Calculated properties

r2SCAN run on monoclinic Pb₂TcF₈ (space group C2/m) finished: 2p orbital population per F atom (occupied states) = 5.6, mean energy of the filled fluorine 2p states measured from the valence band edge = -3.88 eV
r2SCAN+rVV10 run on triclinic C₉H₁₃Cl₃N₂O (space group P1̄) finished: 2p orbital population per N atom (occupied states) = 3.7, mean energy of the filled nitrogen 2p states measured from the valence band edge = -5.74 eV, 3p orbital population per Cl atom (occupied states) = 5.1, mean energy of the filled chlorine 3p states measured from the valence band edge = -3.72 eV
r2SCAN run on orthorhombic Mg₈CuIn₂ (space group Immm) finished: 3d orbital population per Cu atom (occupied states) = 9.9, DOS-weighted average of E − EF over occupied Cu 3d states = -3.36 eV, 5s orbital population per In atom (occupied states) = 1.7, DOS-weighted average of E − EF over occupied In 5s states = -5.85 eV, 5p orbital population per In atom (occupied states) = 3.9, DOS-weighted average of E − EF over occupied In 5p states = -2.51 eV
r2SCAN run on CaYAl (space group P63/mmc) finished: 4d orbital population per Y atom (occupied states) = 2.2, DOS-weighted average of E − EF over occupied Y 4d states = -1.33 eV, 3p orbital population per Al atom (occupied states) = 3.0, DOS-weighted average of E − EF over occupied Al 3p states = -1.34 eV
r2SCAN+rVV10 run on C6H16Cl2N12O (space group Cmc21) finished: 2p orbital population per N atom (occupied states) = 4.0, mean energy of the filled nitrogen 2p states measured from the valence band edge = -4.69 eV, 3p orbital population per Cl atom (occupied states) = 5.7, mean energy of the filled chlorine 3p states measured from the valence band edge = -0.61 eV
r2SCAN run on GeIrSe (space group P21) finished: 4s orbital population per Ge atom (occupied states) = 1.5, mean energy of the filled germanium 4s states measured from the valence band edge = -8.21 eV, 4p orbital population per Ge atom (occupied states) = 2.5, mean energy of the filled germanium 4p states measured from the valence band edge = -3.19 eV, 5d orbital population per Ir atom (occupied states) = 7.9, mean energy of the filled iridium 5d states measured from the valence band edge = -2.89 eV
r2SCAN+U+rVV10 run on triclinic RbBiCuBr₆ (space group P1) finished: 4p orbital population per Rb atom (occupied states) = 6.0, mean energy of the filled rubidium 4p states measured from the valence band edge = -9.44 eV, 6s orbital population per Bi atom (occupied states) = 2.0, mean energy of the filled bismuth 6s states measured from the valence band edge = -9.32 eV, 6p orbital population per Bi atom (occupied states) = 2.0, 3d orbital population per Cu atom (occupied states) = 9.5
r2SCAN+U run on rhombohedral Cs₂Cu₃HfF₁₂ (space group R3̄m) finished: 5p orbital population per Cs atom (occupied states) = 6.0, mean energy of the filled cesium 5p states measured from the valence band edge = -5.73 eV, 3d orbital population per Cu atom (occupied states) = 9.1, mean energy of the filled copper 3d states measured from the valence band edge = -2.38 eV, 5d orbital population per Hf atom (occupied states) = 1.5, mean energy of the filled hafnium 5d states measured from the valence band edge = -3.89 eV